According to r²SCAN+rVV10, LiMnO$_{4}$·3H$_{2}$O in P6$_{3}$mc, no. 186 has a maximum phonon wavenumber of 3679 cm⁻¹, a highest LO phonon frequency at Γ of 3679 cm⁻¹, a first moment of the normalized phonon density of states of 913 cm⁻¹, a Debye temperature from the mean phonon frequency of 1752 K, a largest phonon DOS gap of 1893 cm⁻¹ and a vibrational zero-point energy of 169.8 meV atom⁻¹.
At the r²SCAN+rVV10 level, WTeSe in C2/m, no. 12 (T/K = 600) (remark: metallic, and in good metals electrons carry most of the heat; the lattice part leaves out scattering by electrons, so may be too high) shows an a-axis lattice thermal conductivity of a single 100 nm grain of 1.3 W m-1 K-1, a b-axis lattice thermal conductivity of a single 100 nm grain of 3.8 W m-1 K-1 and a lattice thermal conductivity κ$_{L}$ of an individual 100 nm crystallite along the c axis of 5.8 W m-1 K-1.